| Formula | Method | Remark | Volume per cation [Å³] | E_rel (ref. bulk WZ, P63mc) [meV per cation] |
|---|---|---|---|---|
| bulk rock salt (Fm-3m) ZnO | r2SCAN+rVV10 | not checked against measurements | 19.32 | 148.0 |